When gaseous Se(vinyl)2⁻ (doublet, anion of: divinylselenium) is calculated with ωB97X-D3(BJ) (remark: the ion is at best metastable), the shortest distance from the central selenium atom to a ligand carbon atom is 1.881 angstrom, the largest Se–C separation between centre and ligand is 2.460 angstrom and the ∠C–Se–C is 89 degrees. When gaseous SeMe(CF3) is calculated with PBE0-D3(BJ), the min. d(Se-C) (central atom–ligand) is 1.941 angstrom, the maximum centre–ligand Se–C bond distance is 1.949 angstrom, the IAO atomic charge at the Se centre is 0.16 e and the Bader charge of the central Se atom is 0.28 e.